VASP (PBE-D3) run on SiO₂ (ATS topology) at T = 355 K and p = 1 bar, adsorptive: pure SF₆ finished: heat of adsorption = 38.8 kJ/mol, barrier to diffusion through the crystal = 2.35 RT
Our DFT code (PBE-D4) run on CAN-type AlPO4 at 360 K and 3.6 bar, CF4 alone finished: heat of adsorption = 35.4 kJ/mol, barrier to diffusion through the crystal = 0.153 RT, log10 of the zero-pressure isotherm slope (Henry constant) in mmol/(g bar) = 0.902